r2SCAN meta-GGA predicts that tin carbide (SnC) [No. 160] (+1.5% (0001) biaxial strain, out-of-plane dimension fixed) has a mh* (harmonic average over directions) of 0.154 m₀.

WC predicts that 3C-germanium carbide has a mh* (harmonic average over directions) of 0.327 m₀.

GLLB-SC gives lead metastannate (PbSnO3) [No. 99] a mh* (harmonic average over directions) of 1.120 m₀.

rev-vdW-DF2 predicts that boron nitride (BN) [No. 187] (remark: doubtful) has a mh* (harmonic average over directions) of 0.922 m₀.

GGA-PBE gives BaPbSn2O6 [No. 121] (biaxial ε∥ = -3%, (001) plane) a mh* (harmonic average over directions) of 1.108 m₀, an E_strain of 20.60 meV atom⁻¹ and a mean in-plane stress (negative in compression) of -7.660 GPa.

RPBE gives matlockite PbFCl (biaxial ε∥ = +3%, (001) plane) a mh* (harmonic average over directions) of 1.499 m₀.

GGA-PBE gives ScBi2BO6 [No. 146] (remark: doubtful) a mh* (harmonic average over directions) of 1.447 m₀.

PBE+D3(BJ) predicts that SnSSe [No. 156] (ε_[1-100] = -1.2%, uniaxial) (remark: doubtful) has a mh* (harmonic average over directions) of 0.594 m₀.

GLLB-SC gives vacancy-ordered double perovskite Rb2SnBr6 [Fm-3m] (remark: doubtful) a mh* (harmonic average over directions) of 1.322 m₀.

PBEsol+U predicts that HfSnSi2O8 [No. 71] has a mh* (harmonic average over directions) of 1.519 m₀.

revPBE+D3(BJ) gives AlB3N3P [Pmm2] a mh* (harmonic average over directions) of 0.916 m₀.

GGA-PBE gives Mg2TiGeO6 [R3] (+1.6% biaxial strain in the (0001) plane) (remark: doubtful) a mh* (harmonic average over directions) of 1.242 m₀.